Simulation summary

We ran r2SCAN+U on U2SrRb2O7 (I4/mmm) and found that its shortest U–O distance is 1.99 Å, its shortest Rb–O distance is 2.84 Å and its shortest Sr–O distance is 2.87 Å.

We ran r2SCAN on FeNbY2Si2 (P-4m2) and found that its shortest Fe–Si distance is 2.60 Å, its shortest Nb–Si distance is 2.60 Å and its shortest Y–Si distance is 2.95 Å.